Computed values

## PtHf2S5 (P63/mmc)
r²SCAN+rVV10 results
ΔE_f: -1.24 eV/atom

## Sb3Te7 (C2)
r²SCAN+rVV10 results
ΔE_f: -0.09 eV/atom